Simulation summary

We ran r2SCAN+U on cubic Au3 Cu4 O12 Pb1 (No. 204) and found that its formation energy per atom is -0.5 eV atom⁻¹.

We ran r²SCAN on hexagonal B1 Fe3 Mn3 P2(30-31) (No. 189) and found that its specific surface energy is 2.0 J/m².

When tetragonal Ag1 Ba8 F8 Li3 Na4 Te8 (No. 111) is calculated with HSE06, the computed minimum direct band gap is 3.34 eV and the computed band-gap energy (incl. SOC) is 3.09 eV.

We ran r²SCAN on Sc2Zr4Pb2C5 (P-3m1) and found that its formation energy per atom is -0.6 eV atom⁻¹.